Computed values

Q: What does harmonic transition-state theory on RPBE//rev-vdW-DF2 give for the bond scission of adsorbed CH3Br that gives CH3* and Br* on molybdenum (321)?
A: The log10 of the forward rate constant in s⁻¹ (200 °C) is 10.6, the log10 of the forward rate constant in s⁻¹ (300 °C) is 11.0, the log10 of the forward rate constant in s⁻¹ (400 °C) is 11.2, the log10 of the backward rate constant in s⁻¹ (300 °C, per site at unit coverages) is -11.6 and the log10 of the reaction probability per collision from the gas (300 °C) is -0.8.

Q: What does harmonic transition-state theory on RPBE//rev-vdW-DF2 give for the reaction AlH(hfac)* → Al(hfac)* + H* on Ru(0001) (hfac: hexafluoroacetylacetonate)?
A: The log10 of the forward rate constant in s⁻¹ (200 °C) is 12.5, the log10 of the forward rate constant in s⁻¹ (300 °C) is 12.6, the log10 of the forward rate constant in s⁻¹ (400 °C) is 12.7 and the log10 of the backward rate constant in s⁻¹ (300 °C, per site at unit coverages) is 11.1.

Q: What does harmonic transition-state theory on r2SCAN+rVV10//rev-vdW-DF2 give for the elementary reaction Ir(acac)3(ads) → Ir(acac)2(ads) + acac(ads) on the Ir(111) surface (acac: acetylacetonate) (remark: the same calculation in rev-vdW-DF2 missed its lab check on barriers; the barrier may be far too high, as the path may not begin at the reactant's lowest pose; DFT didn't follow the whole path)?
A: The log10 of the forward rate constant in s⁻¹ (200 °C) is -2.4, the log10 of the forward rate constant in s⁻¹ (300 °C) is 0.5, the log10 of the forward rate constant in s⁻¹ (400 °C) is 2.6, the log10 of the backward rate constant in s⁻¹ (300 °C, per site at unit coverages) is -9.8 and the log10 of the reaction probability per collision from the gas (300 °C) is 0.0.

Task: estimate the harmonic transition-state theory on optB88-vdW//rev-vdW-DF2 result for surface decomposition of SiClOCH(CH3)2* to SiOCH(CH3)2* + Cl* on the Si termination of TiSi2(111) in the C54 phase (remark: the same calculation in rev-vdW-DF2 missed its lab check on barriers).
Answer: log10 of the forward rate constant in s⁻¹ (200 °C) 5.7, log10 of the forward rate constant in s⁻¹ (300 °C) 6.9, log10 of the forward rate constant in s⁻¹ (400 °C) 7.7 and log10 of the backward rate constant in s⁻¹ (300 °C, per site at unit coverages) 10.3

Q: What does harmonic transition-state theory on rev-vdW-DF2 give for MoCl2* dissociation to MoCl* and Cl* on the Mo/N termination of β-Mo2N(001) (remark: this method missed its lab check on barriers)?
A: The log10 of the forward rate constant in s⁻¹ (200 °C) is 6.4, the log10 of the forward rate constant in s⁻¹ (300 °C) is 7.5, the log10 of the forward rate constant in s⁻¹ (400 °C) is 8.4 and the log10 of the backward rate constant in s⁻¹ (300 °C, per site at unit coverages) is 9.1.

Task: estimate the harmonic transition-state theory on RPBE//rev-vdW-DF2 result for the reaction Rh(MeCp)(chd)* + O* → Rh(cyclo[C(CH2)CHCHCHCH])(chd)* + OH* on Rh(211) (chd: 1,3-cyclohexadiene).
Answer: log10 of the forward rate constant in s⁻¹ (200 °C, per site at unit coverages) 1.4, log10 of the forward rate constant in s⁻¹ (300 °C, per site at unit coverages) 3.3 and log10 of the forward rate constant in s⁻¹ (400 °C, per site at unit coverages) 4.7

Task: estimate the harmonic transition-state theory on r2SCAN+rVV10//rev-vdW-DF2 result for PH(ad) → H(ad) + P(ad) on IrSi(011) (Si termination, b < a < c) (remark: the same calculation in rev-vdW-DF2 missed its lab check on barriers).
Answer: log10 of the forward rate constant in s⁻¹ (200 °C) 9.1, log10 of the forward rate constant in s⁻¹ (300 °C) 9.8, log10 of the forward rate constant in s⁻¹ (400 °C) 10.3 and log10 of the backward rate constant in s⁻¹ (300 °C, per site at unit coverages) 8.0

Q: What does harmonic transition-state theory on r2SCAN+rVV10//rev-vdW-DF2 give for the reaction AlF* → Al* + F* on Al-terminated Al3Ti(110) (remark: the same calculation in rev-vdW-DF2 missed its lab check on barriers)?
A: The log10 of the forward rate constant in s⁻¹ (200 °C) is 3.3, the log10 of the forward rate constant in s⁻¹ (300 °C) is 4.9, the log10 of the forward rate constant in s⁻¹ (400 °C) is 6.0, the log10 of the backward rate constant in s⁻¹ (300 °C, per site at unit coverages) is 8.5 and the log10 of the reaction probability per collision from the gas (300 °C) is 0.0.

Task: estimate the harmonic transition-state theory on r2SCAN+rVV10//rev-vdW-DF2 result for the reaction CuO(Cp)* → Cu(Cp)* + O* on Cu(111) (remark: the same calculation in rev-vdW-DF2 missed its lab check on barriers; the saddle has no imaginary mode on a rigid slab).
Answer: log10 of the forward rate constant in s⁻¹ (200 °C) 8.5, log10 of the forward rate constant in s⁻¹ (300 °C) 9.1, log10 of the forward rate constant in s⁻¹ (400 °C) 9.6 and log10 of the backward rate constant in s⁻¹ (300 °C, per site at unit coverages) 10.1